| Formula | Space group | Case | Theory | Remark | Result | measured |
|---|---|---|---|---|---|---|
| PbS3Zr | No. 62 | (0 1 0) surface, thickness t = 3.7 Å | HSE06@PBE | - | ionization potential 6.71 eV | - |
| HfSiO4 | I41/amd | (110) surface, 11.6 Å film | revPBE | - | computed E_gap 4.71 eV | bulk HfSiO4 (amorphous): band gap 6.0 eV |
| CdHgTe2 | No. 156 | (11-20) surface, thickness t = 9.2 Å | PBEsol | - | mean nearest-neighbour (NN) spacing 2.765 Å; film thickness measured between the outermost atomic centers 7.318 Å; shortest interatomic distance d_min 2.746 Å | - |
| As3Ga5Sb2 | No. 8 | - | PBE | - | density 5.188 g/cm³; mean nearest-neighbour (NN) spacing 2.530 Å; a 13.90 Å; unit-cell parameter b 4.205 Å; lattice constant c 10.29 Å; lattice angle β of the conventional cell 119.6 degrees | - |
| BiSSeTl | No. 12 | (1 0 0) surface, thickness t = 22.6 Å | PBE | - | ionization potential 4.19 eV | - |
| ilmenite-type O3SnZn | No. 148 | (0001) surface, thickness t = 4.8 Å | PBE | - | ionization potential 6.72 eV | - |
| Cd4Hg2S3Se3 | P3m1 | neutral Li interstitial, 36-atom cell, from the pure elements | LAK | doubtful: it includes the strain energy of another functional's geometry | E_f -0.74 eV | - |
| Tl3AlGa2Se5Te | Cm | - | r2SCAN+D3(BJ) | - | average electron effective mass 0.11 m_e | - |
| CaF2 | No. 26 | (0 1 0) surface, thickness t = 16.7 Å | vdW-DF-cx | doubtful: it includes the strain energy of another functional's geometry | surface energy γ 0.80 J m⁻² | CaF2 (phase not stated): surface energy 0.45 J/m² (78 K) |
| Mo2Nb2W | No. 166 | (0001) surface, thickness t = 4.6 Å | optB86b-vdW | - | computed E_gap 0.00 eV | - |
| Ge4PbSi2Sn | No. 82 | - | PBE | - | mean atomic volume 26.1 Å3/atom | - |
| O2STeZr2 | No. 4 | - | LDA | without LO-TO splitting | highest phonon wavenumber at q = 0 (without LO–TO splitting) 526 cm^-1 | - |